DFT results

| compound | symmetry | system | functional | remark | result |
|---|---|---|---|---|---|
| Hf3N6TaZr2 | P3m1 | neutral Hf vacancy (site 3 of 3), 48-site supercell | DFT (PBEsol) | - | density of states within about 0.4 eV of the Fermi level 0.248 states/eV per atom |
| MnFe7 | Cmmm | (010) surface, 5.9 Å film | DFT (PBEsol) | doubtful | mean distance to the nearest neighbour 2.401 Å; distance between the film's outermost nuclei 3.989 Å; shortest distance between two atoms 2.336 Å |
| Cd3Se4Te4Zn5 | R3m | Br-for-Se substitution (site 2 of 4), x_Br = 8.33% | hybrid DFT (HSE06) | doubtful | calculated widest gap near the Fermi level 0.644 eV |
| Co13V3 | Amm2 | neutral interstitial H, 32-site supercell | DFT (r2SCAN) | doubtful | density of states within about 0.4 eV of the Fermi level 0.916 states/eV per atom; spin polarisation near the Fermi level -41.74 %; net spin moment of the cell 31.67 μB; largest spin moment on one atom 1.840 μB |
| cobalt distannide | I4/mcm | Au-for-Co substitution, 1 out of 8 | hybrid DFT (HSE06) | - | density of states within about 0.4 eV of the Fermi level 0.362 states/eV per atom |
| GaAl6PAs6 | R3m | neutral Al vacancy (site 3 of 6), 42-atom cell, from the pure elements | DFT (r2SCAN) | - | formation energy 4.62 eV |
| FeMo3Nb4 | Pmmm | W-for-Mo substitution (14-fold site), 1 out of 12 | DFT (r2SCAN) | - | density of states within about 0.4 eV of the Fermi level 0.733 states/eV per atom; spin polarisation near the Fermi level 9.27 %; largest spin moment on one atom 2.184 μB |
| InSe3Y4(100) surface | I4/mmm | film thickness 11.6 Å | r²SCAN+rVV10 | - | surface energy 0.78 J/m² |